According to DFT (r2SCAN), Al_Si–S_Si in Si (defect charge of +1) (remark: such values missed their lab check; one k-point can split like atoms by about 0.3 eV; the frozen core may make Si's shifts 10 to 20% too large) has an initial-state Si 2p core-level binding energy shift relative to the pristine crystal, averaged over 3 atoms at 3.0 Å from the defect center (lower value of 2 inequivalent site types at that distance) of -0.24 eV, an initial-state ΔE_B(Si 2p) w.r.t. perfect crystal (avg. of 3 atoms at r = 3.0 Å from defect center, higher-valued of 2 site types at this r) of 1.34 eV, an initial-state Si 2p core-level binding-energy shift relative to the perfect crystal, averaged over 4 atoms 4.0 Å from the defect center of 0.41 eV, an initial-state Si 2p core-level binding-energy shift relative to the perfect crystal, averaged over 3 atoms 4.8 Å from the defect center of 0.41 eV and an initial-state Si 2p core-level binding-energy shift relative to the perfect crystal, averaged over 3 atoms 4.9 Å from the defect center of 0.14 eV.